Computed values

We ran r2SCAN on tetragonal MgP2Sn (I-42d, tetragonal) and found that its elastic constant (C11) is 88.7 GPa, its elastic constant (C12) is 48.5 GPa, its elastic constant (C13) is 51.2 GPa, its elastic constant (C33) is 85.3 GPa, its elastic constant (C44) is 41.4 GPa and its elastic constant (C66) is 37.7 GPa. When orthorhombic Mo8Ta3W (Immm, orthorhombic) is calculated with r2SCAN, the elastic constant (C11) is 414 GPa, the elastic constant (C12) is 214 GPa, the elastic constant (C13) is 163 GPa, the elastic constant (C22) is 413 GPa, the elastic constant (C23) is 161 GPa and the elastic constant (C33) is 455 GPa. When layered perovskite Li2O7SrTa2 (I4/mmm, tetragonal) is calculated with r2SCAN, the elastic constant (C11) is 371 GPa, the elastic constant (C12) is 94.8 GPa, the elastic constant (C13) is 67.0 GPa, the elastic constant (C33) is 103 GPa, the elastic constant (C44) is 86.0 GPa and the elastic constant (C66) is 92.6 GPa. We ran r²SCAN+U on triclinic La11O26V4 (P-1, triclinic) and found that its elastic constant (C45) is -2.0 GPa, its elastic constant (C46) is 1.2 GPa and its elastic constant (C56) is -9.6 GPa. When orthorhombic CS2Y4 (Cmmm, orthorhombic) is calculated with r2SCAN, the elastic constant (C11) is 126 GPa, the elastic constant (C12) is 48.7 GPa, the elastic constant (C13) is 60.9 GPa, the elastic constant (C22) is 167 GPa, the elastic constant (C23) is 29.4 GPa and the elastic constant (C33) is 171 GPa. We ran r²SCAN+rVV10 on NdSBr (P21/c) and found that its elastic constant (C44) is 25.0 GPa, its elastic constant (C55) is 13.9 GPa, its elastic constant (C66) is 28.7 GPa, its elastic constant (C15) is 8.8 GPa, its elastic constant (C25) is 1.9 GPa and its elastic constant (C35) is -0.5 GPa. When monoclinic Au4Ca3Ge2 (C2/m, monoclinic) is calculated with r2SCAN, the elastic constant (C11) is 104 GPa, the elastic constant (C12) is 61.7 GPa, the elastic constant (C13) is 49.7 GPa, the elastic constant (C22) is 142 GPa, the elastic constant (C23) is 55.3 GPa and the elastic constant (C33) is 94.6 GPa. We ran r2SCAN on rhombohedral ordered Hf0.75Zr0.25Nb2 (R3m, rhombohedral) and found that its elastic constant (C11) is 182 GPa, its elastic constant (C12) is 129 GPa, its elastic constant (C13) is 130 GPa, its elastic constant (C33) is 180 GPa, its elastic constant (C44) is 26.1 GPa and its elastic constant (C14) is 1.1 GPa. When Sr2Ca(AsO4)2 (R-3m) is calculated with r2SCAN, the elastic constant (C11) is 150 GPa, the elastic constant (C12) is 56.0 GPa, the elastic constant (C13) is 62.4 GPa, the elastic constant (C33) is 223 GPa, the elastic constant (C44) is 32.9 GPa and the elastic constant (C14) is -0.6 GPa. We ran r2SCAN on tetragonal N2NiSr2 (I4/mmm, tetragonal) and found that its elastic constant (C11) is 133 GPa, its elastic constant (C12) is 42.9 GPa, its elastic constant (C13) is 42.0 GPa, its elastic constant (C33) is 179 GPa, its elastic constant (C44) is 27.3 GPa and its elastic constant (C66) is 54.5 GPa. We ran r2SCAN on half-Heusler MgPtSb (F-43m, cubic) and found that its elastic constant (C11) is 150 GPa, its elastic constant (C12) is 82.7 GPa and its elastic constant (C44) is 41.4 GPa. We ran r²SCAN+rVV10 on orthorhombic BaHo2S4 (Pnma, orthorhombic) and found that its elastic constant (C11) is 105 GPa, its elastic constant (C12) is 38.6 GPa, its elastic constant (C13) is 42.3 GPa, its elastic constant (C22) is 129 GPa, its elastic constant (C23) is 51.9 GPa and its elastic constant (C33) is 120 GPa.